DFT results

ZrSb in P213, (100) surface, ending in ZrSb over ZrSb; r2SCAN meta-GGA; vacuum work function 4.06 eV
(001)-oriented Sr₂MgAu₄Al₃ surface in P-4m2, Au termination above MgAl; r2SCAN meta-GGA; vacuum work function 4.42 eV
SrZnSb2 in Pnma, (410) surface, ending in ZnSb over Sr; r2SCAN+rVV10; vacuum work function 3.83 eV
MgRu2Ga2 in P4/mbm, (100) surface, ending in half a plane of Mg over Ga; r2SCAN meta-GGA; vacuum work function 3.85 eV
(100)-oriented Ti₄AlBi₂ surface in I4/mcm, Ti termination above Bi; r2SCAN meta-GGA; vacuum work function 4.16 eV
(210)-oriented TiP₂ surface in Pnma, a half layer of P termination above P; r2SCAN meta-GGA; vacuum work function 4.77 eV
(011)-oriented Sc₂Zn₅In surface in Amm2, Zn termination above Zn and Zn; r2SCAN meta-GGA; vacuum work function 4.31 eV
(001)-oriented Zr₃SiC surface in Cmcm, Zr termination above C; r2SCAN meta-GGA; vacuum work function 3.38 eV
(10-10)-oriented C14 WBe₂ surface in P6₃/mmc, a half layer of Be termination above 2 Be and 2 Be; r2SCAN meta-GGA; vacuum work function 4.79 eV
Ti4InGaN2 in P-6m2, (10-11) surface, ending in In over Ti; r2SCAN meta-GGA; vacuum work function 3.85 eV
(101)-oriented CaCrNiAs₂ surface in I-4m2, As termination above Cr; r2SCAN meta-GGA; vacuum work function 4.49 eV
Ba3Mn2IrO9 in R-3m, (10-14) surface, ending in half a plane of O over Ba; r2SCAN meta-GGA; vacuum work function 3.61 eV